According to r2SCAN+rVV10, one Ne atom on free-standing pristine monolayer InSe (in the physisorbed state) has a guest–midplane distance of 5.45 Å, a Ne Bader charge of -0.01 e, a distance from the guest Ne to the nearest Se atom in the sheet of 3.60 Å, a distance from the guest Ne to the nearest In atom in the sheet of 4.06 Å, a max. atomic displacement (sheet) of 0.01 Å and a total magnetization of 0.00 μB. At the HSE06 + one-dimensional multiphonon theory level, P on Si's site next to a vacancy of N in β-Si3N4 in P63/m (on the N site with 3 Si neighbours at a mean 1.74 Å, net spin 1 μB at charge -1 and 0 μB at charge -2) (remark: one charge is never the lowest (negative U); the carrier changes its orbital on the way; such values missed their lab check badly, and real capture can be far faster) shows an electron trapping cross-section at 300 K, direct multiphonon mechanism, trap charge -1 before capture of 9.7e-17 cm², an electron trapping cross-section at 150 K, direct multiphonon mechanism, trap charge -1 before capture of 1.5e-17 cm², an electron trapping cross-section at 450 K, direct multiphonon mechanism, trap charge -1 before capture of 2.3e-16 cm², a direct multiphonon rate coefficient for electron capture at T = 300 K into the defect with initial charge q = -1 of 1.3e-09 cm³/s and an E_a of the electron capture cross section around 300 K, defect initially in charge state -1 of 0.06 eV. According to DFT (PBEsol), NiAl (CsCl prototype) with Ni replaced by Ti at the Σ5 [001](210) STGB (solute coverage 1.36 atoms/nm²) (remark: not checked against measurements) has an E_seg (best site, relative to the matching site in bulk NiAl, negative if bound) of -1.01 eV. According to ωB97X-D3(BJ), gaseous Pd(OH)(Me-amd)⁻ (doublet, anion of: (N,N'-dimethylacetamidinato)(hydroxo)palladium) has a Pd–O distance of 2.033 Å, a shortest center-to-ligand Pd-N distance of 2.095 Å, a maximum centre-to-ligand Pd–N distance of 2.581 Å, a N–Pd–N interatomic angle of 56 degrees, a smallest ∠(N–Pd–O) of 128 degrees and a widest N–Pd–O angle of 175 degrees. According to r2SCAN on r2SCAN+rVV10 geometries, a surface Al atom (bonded to 3 O, and to Cl of the adsorbate; 0.3 Å below the adsorbate-free surface's top heavy atom) beside intact adsorbed SiH2Cl2 on clean surface of Al2O3 in the amorphous phase (adsorbed at an areal density of 0.90/nm²) (remark: one small patch, and a learned potential made the glass; at best metastable, as a reacted form is lower) has a Bader effective charge of aluminum in the ground state of 2.45 e and a net Bader charge of the core-ionized aluminum atom, core-hole charge included of 2.86 e. According to LAK on r2SCAN geometries, an In atom (bonded to 6 O; 3.84 Å from the defect) at interstitial H (charge +1; as a hydroxyl; nearest metals Zn at 2.3 Å, In at 2.6 Å, In at 2.7 Å, In at 2.7 Å and In at 2.8 Å) in In-Zn-O in the amorphous phase (In:Zn at. ratio 2:1) (remark: such values missed their lab check, which had only other elements; a learned potential made the glass; the structure isn't a minimum in HSE06) has an indium-115 quadrupolar coupling C_Q of -175 MHz. At the HSE06-D3(BJ)//r2SCAN+rVV10 level, the etch step SOCl2(g) → Cl (on 1 Ga) + SOCl (on 1 Ga and 1 N) (SOCl2 breaking its S-Cl bond) on clean GaN(10-10) (0.99 nm² supercell) shows a calculated thin-slab bandgap (before the etch step, surface states included) of 2.82 eV, a position of the slab's highest filled level prior to reaction, with the vacuum level set to zero of -6.30 eV and a LUMO level of the slab before the etch step (E_vac = 0) of -3.49 eV. According to HSE06 hybrid DFT, La on Hf's site next to Ta on Hf's site in HfO2 in Pca21 (charge -1, spin 1/2, about C1 symmetry, nucleus: O with 1 Ta at 2.13 Å and 3 Hf at 2.14 to 2.23 Å, 2.13 Å from the atom with the most spin) (remark: the electron may be partly the host's own) has a ¹⁷O HFC principal value A_ii (lowest in magnitude) of 2.20 MHz, an intermediate-magnitude principal value of the ¹⁷O hyperfine tensor of 3.02 MHz, a ¹⁷O A-tensor eigenvalue of largest magnitude of -8.81 MHz and a core correction A_1c to the ¹⁷O Fermi-contact hyperfine coupling of 1.84 MHz. At the PBEsol at r2SCAN's lattice level, the fluorine-antimony pair (F_i–Sb_Si) in zinc-blende SiGe (an ordered alloy, charge 0, Cs symmetry, local vibrational mode: the 2nd highest of 5 found about its light atoms, mostly of atoms other than the defect's F) (remark: the defect has a further local mode, which wasn't calculated) shows an ω_harm (64-site cell, 1 k-point) of 417 cm^-1. At the HSE06 hybrid DFT level, interstitial W in zinc-blende GaAs in F-43m (charge +1, spin 1/2, about C3v symmetry, nucleus: As with 4 Ga at 2.46 to 2.50 Å and 1 W at 2.89 Å, 2.89 Å from the atom with the most spin, mean of 3 alike) (remark: the isotropic part lacks core polarization; in a test radical the isotropic part was over 25% off the all-electron value) shows an arsenic-75 hyperfine tensor eigenvalue with the smallest absolute value of -4.81 MHz, a ⁷⁵As hyperfine principal component A_2 (ordered by magnitude) of -7.56 MHz and a largest-magnitude principal value of the ⁷⁵As hyperfine tensor of -15.5 MHz. At the DLPNO-CCSD(T)/CBS//B3LYP-D4 plus ωB97M-V/SMD solvation with no outer waters and a literature proton hydration energy level, the reaction [TaO(C2H4NO2)(OH)3]⁻ + H2O ⇌ [TaO(C2H4NO2)(OH)4]²⁻ + H⁺ in aqueous solution (ligand, in any protonation state: glycinate) (remark: the same calculation in ωB97M-V/SMD missed its lab check; the method's mean absolute error on like measurements is 4.4 log units) shows a pKa value at 25 °C of 18.2. According to HSE06 hybrid DFT, Ta substituting for S in free-standing monolayer 2H-WS2 (remark: a lower bound, as the guest's own compounds aren't counted; not checked against measurements) has an E_f (q = 0, W-rich, μ_Ta = μ(bcc Ta)) of 3.94 eV and an E_f (q = 0, S-rich, μ_Ta = μ(bcc Ta)) of 5.32 eV. At the r2SCAN+rVV10 level, a regular Si-O bond near the interface of monoclinic HfO2(001) on amorphous SiO2 (0.6 Å into the amorphous SiO2 from interface 1, total charge 0, reaction: Si-O + HF → Si-F + H-O) (remark: one path at one site in one model; the bonds that change differ from those named; an end point may not be fully relaxed; not checked against measurements) shows an energy of the initial state with respect to the neutral site plus free HF of -0.58 eV and an energy of the transition state with respect to the neutral site plus free HF of 1.01 eV. At the r2SCAN meta-GGA level, an O atom (neighbours Ga at 1.85 Å (which has 4 O), Ga at 2.02 Å (4 O), Ga at 2.06 Å (5 O), Ga at 2.13 Å (6 O)) in amorphous Ga-Zn oxide (Ga:Zn = 5:1) (defect-free, quenched sample 8) (remark: not checked against measurements; a learned potential made the glass) shows an O 1s XPS binding energy shift (initial-state approximation) referenced to the mean of all O sites in the defect-free film of 0.58 eV. According to r2SCAN ΔSCF on r2SCAN+rVV10 geometries, a C atom (bonded to 2 O and C) of intact adsorbed EtCOOH on (-111)-oriented monoclinic ZrO2 after surface hydroxylation (4.5 × 10¹⁴ OH/cm² in bridging sites) (adsorbed at an areal density of 0.75/nm²) (remark: its lab check passed, but had no case like this; at best metastable, as a reacted form is lower; a bond of the surface opens; less sure, as electrons probably drifted into a level that the hole pulls down) has a C 1s binding energy (referenced to the vacuum level of the adsorbate-free surface, calibrated to one measured line) of 293.58 eV. According to r2SCAN+rVV10 on rev-vdW-DF2 geometries, an ordered monolayer of the carboxylic acid C5H10O2 (R-COOH → RCOO* + H*, R = butyl, H* on a surface anion) on adsorbate-free rutile-type SnO2(110) (surface density 2.33 molecules per nm², 1 in each cell) (remark: not checked against measurements; sensitive to the slab's thickness) has an energy of reaction per attached molecule starting from the unfunctionalised substrate and the gas (negative if downhill) of -3.23 eV. According to ωB97M-V/C-PCM//B3LYP-D4, the aqueous oxidation of the In-Sb bond of InCl2(H2O)-SbH2 (a cluster model of InSb) by Br2 (3 further explicit waters, etchant at 1 mol/L, multistep oxidation) (remark: this method missed its lab check; no saddle was found, so a constrained structure stands in for it; in ωB97M-V/SMD it lies below a neighboring minimum, so is no barrier from that side; includes the metal's uptake of water; the metal may hold too few waters) has a ΔG_rel of the first saddle point vs. separated reactants, new Sb-Br bond with Br-Br breaking, 25 °C of 9.4 kJ mol⁻¹. According to r2SCAN-D4//ωB97X-D3(BJ), the protolytic elimination of HF from GaF3 + PH3 to form Ga(PH2)F2 in the gas phase (remark: the same calculation in ωB97M-V missed its lab check on activation energies) has an activation enthalpy at 298 K relative to the separated reactants on the singlet surface of 14.5 kJ mol⁻¹. At the LAK with a full core hole on r2SCAN geometries level, the O atom (of those within 4 Å) whose 1s level changes most at an O vacancy (charge +2) in non-crystalline In–Ga–Zn oxide with [In]:[Ga]:[Zn] = 1:4:1 (remark: such values missed their lab check; a learned potential made the glass; most sites include a lasting rearrangement of the glass) shows a site-averaged oxygen K-edge X-ray absorption onset for the 3 atoms bound to 1 gallium and 2 zinc (taken at 0.25 Mb after 1 eV broadening and calibration to the experimental peak of ZnO) of 531.83 eV, a site-averaged oxygen K-edge X-ray absorption onset for the 3 atoms bound to 2 indium and 2 gallium (taken at 0.25 Mb after 1 eV broadening and calibration to the experimental peak of ZnO) of 531.88 eV, a site-averaged oxygen K-edge X-ray absorption onset for the 5 atoms bound to 1 indium and 2 gallium (taken at 0.25 Mb after 1 eV broadening and calibration to the experimental peak of ZnO) of 531.82 eV, an O K-edge onset for O bonded to 1 In + 1 Ga + 1 Zn (σ = 0.25 Mb, 1 eV broadening, calibrated to expt. ZnO peak, avg. of 3 sites) of 531.61 eV, a normalized first moment of the O K-edge absorption spectrum over 528–548 eV (1 eV broadening, calibrated to the measured ZnO peak, 34-site average) of 538.61 eV and a center of gravity of the O K-edge absorption spectrum between 528 and 548 eV (broadened by 1 eV, calibrated against the measured peak of ZnO, lowest of 34 sites) of 537.96 eV. According to transition-state theory on r2SCAN+rVV10, a manganese adatom on copper (110) (remark: this method missed its lab check on barriers) has a jump rate per path in the next-easiest direction after the easiest at 25 °C of 4.1e-06 s⁻¹, a jump rate per path in the next-easiest direction after the easiest at 100 °C of 0.017 s⁻¹, a jump rate per path in the next-easiest direction after the easiest at 250 °C of 220 s⁻¹ and a jump rate per path in the next-easiest direction after the easiest at 400 °C of 41000 s⁻¹. According to r2SCAN+rVV10, a loss peak (mostly the O-H stretch of weakly hydrogen-bonded OH bonded to Si; the lower in wavenumber of 2 such) in the infrared difference spectrum (after less before, reacting groups only, field normal to the surface, 20 cm-1 line width) of the step O-H* + Hf(OMe)4 → O-Hf(OMe)3* + MeOH on α-cristobalite SiO2(101) with 4.9 single silanols per nm² (1.6 nm² cell) (remark: such values missed their lab check in r2SCAN+rVV10; the product may have lower forms) has a harmonic frequency of 3697 cm^-1. According to PBEsol on rescaled r2SCAN geometries, a free-standing 1.1 nm thick (0001) film of NbSi2 in P6222 (5 atomic layers, 300 K, current along [10-10]) (remark: not checked against measurements) has a Sharvin conductance per unit width with E_F shifted by -0.2 eV of 7.42 G₀/nm, a Sharvin conductance per unit width with E_F shifted by -0.1 eV of 7.51 G₀/nm, a Sharvin conductance per unit width with E_F shifted by +0.1 eV of 6.72 G₀/nm and a Sharvin conductance per unit width with E_F shifted by +0.2 eV of 6.63 G₀/nm. At the DFT (PBEsol) level, Y diffusion in bulk hcp Ru (remark: the same calculation in r2SCAN missed its lab check) shows a Q_d, including any defect formation of 4.59 eV. At the r2SCAN meta-GGA level, B on N's site next to O on N's site in h-BN in P63/mmc (at the measured lattice, charge -1) shows a Bader atomic charge at a single N site (distance to defect centre: 3.9 Å) of -2.21 e. According to DD-PBE0 on r2SCAN geometries, Ag_i in amorphous Al3O3N (charge state q = -1, electron chemical potential at midgap, average over the cells' most stable sites) (remark: not checked against measurements; a learned potential made the glass) has an insertion energy relative to an isolated Ag atom of 1.72 eV. At the DD-PBE0 level, V_O in amorphous In-W-Zn-O (In:W:Zn = 3:1:2 at. ratio) (remark: a learned potential made the glass; not checked against measurements; in r2SCAN it would probably ionise first at most sites; a larger cell would probably lower r2SCAN's barrier at some sites) shows a std. dev. over sites of the lowest single-hop barrier for the vacancy to move, charge 0 of 0.67 eV. According to r2SCAN+rVV10 on rev-vdW-DF2 geometries, an ordered monolayer of the phosphonic acid C6H2F5O3P (R-PO(OH)2 → RPO3H* + ½ H2, R = pentafluorophenyl) on bare Ir(111) (2.62 molecules per nm², 1 per cell) (remark: not checked against measurements; a thicker slab probably binds a little more strongly) has an energy of reaction per attached molecule starting from the unfunctionalised substrate and the gas (negative if downhill) of -1.79 eV. At the PBEsol on HSE06 geometries level, Hf on La's site next to Sr on La's site in hexagonal La2O3 in P-3m1 (charge +1, spin 1/2, about C1 symmetry) (remark: a lower, rearranged state exists) shows a total net spin on hafnium atoms of -0.01 electrons, a total net spin on lanthanum atoms of 0.00 electrons, a total net spin on oxygen atoms of 1.01 electrons and a total net spin on strontium atoms of 0.00 electrons. According to HSE06 on r2SCAN geometries, a Ga atom (bonded to 4 O; 3.33 Å from the defect) at an O vacancy holding two H (charge +2; as one H on metal and a hydroxyl; the missing O was bonded to 2 Ga and 1 Zn; nearest metals Ga at 1.8 Å, Ga at 1.9 Å, Zn at 3.2 Å, Ga at 3.4 Å and Ga at 3.5 Å) in Ga-Zn-O in the amorphous phase (Ga:Zn at. ratio 2:1) (remark: such values missed their lab check; a learned potential made the glass; the sign means little, as η is near 1) has a ⁷¹Ga quadrupole coupling C_Q (eQV_zz/h) of 12.3 MHz. According to r2SCAN with semicore states, an In atom (bonded to 5 O at 2.08 to 2.20 Å) in In-Zn-O in the amorphous phase (In:Zn at. ratio 1:1) (no defects, quench #6) (remark: such values missed their lab check, which had only other elements; a learned potential made the glass; the sign means little, as η is near 1) has an indium-115 quadrupolar coupling C_Q of 158 MHz. According to ωB97X-D3(BJ), the transition state of the gas-phase protolysis In(CH3)3 + H2O2 → In(CH3)2(OOH) + CH4 (singlet path) has a bond-forming H···C distance of 1.44 Å and a MBO of the forming H–C bond of 0.46. According to RPBE//r2SCAN+rVV10, the ligand transfer F* + CH3OH → OCH3* + HF, which hands OCH3 to a top Ga atom (originally bonded to 3 F and 2 O) on fluorinated β-Ga2O3(010), with 11.6 F per nm² (1.37 nm² cell) (remark: not checked against measurements; the surface is metastable, as it has a lower form) has an E_ads of the reactant prior to reaction (more negative = stronger binding) of -0.93 eV, a reaction energy ΔE = E(separated products) − E(separated reactants) of 0.05 eV, an energy change from the separated reactants to the products as adsorbed, desorption not included of -0.54 eV and a desorption energy of the gaseous reaction product of 0.59 eV.